diffusion of the O interstitial or interstitialcy along the (10-12) twin boundary in WC-type TaN was studied in DFT-PBEsol (remark: not checked against measurements), where its segregation energy from the same defect in bulk TaN (negative if bound) equals -3.38 eV.